Computed values

| formula | symmetry | theory | result |
|---|---|---|---|
| Li15Pd4 | I-43d | DFT-r2SCAN | imaginary dielectric function ε2 (interband only) at 3 eV 5.6; imaginary dielectric function ε2 (interband only) at 5 eV 1.7 |
| Rb3AuH4 | Pmmn | DFT-r2SCAN | electron density-of-states effective mass 0.74 m_e; effective density of states for electrons at T = 300 K 1.6e+19 cm⁻³; energy of the next conduction band above the lowest one 0.59 eV; hole mass 1.6 m_e; DOS effective mass m*_DOS (holes) 1.7 m_e; hole effective density of states (Nv) at 300 K 5.7e+19 cm⁻³ |
| ScNiRhAu | Pmmm | DFT-r2SCAN | lightness (L*) 82; a* (CIELAB colour) 0.00; b* value -1; C* (CIELAB color) 1 |
| tetragonal Li₈BaAg₄ | I4/mmm | DFT-r2SCAN | Vzz(Ba) 1.10 ×10²¹ V/m²; barium electric field gradient (EFG) asymmetry parameter 0.00; magnitude of the Ba quadrupole coupling constant 6.25 MHz; highest zero-field quadrupole resonance frequency of the Ba nuclei 3.13 MHz; Vzz(Ag) 8.99 ×10²¹ V/m²; silver electric field gradient (EFG) asymmetry parameter 0.97 |